r²SCAN molecular dynamics run on initially bare Si(111), with adatoms and rest atoms (2×2), then modified (added H: 2.6 per nm²), recoil ejection of SiH from the surface, one run with SiH recoiling as a unit at an initial 8.937 eV along the outward normal, bound to the surface by 3 Si–Si bonds, its Si starting 2.86 Å below the uppermost atom, 1.54 nm² supercell at 0 K finished: upward displacement of the SiH after 107.41 fs = 3.51 angstrom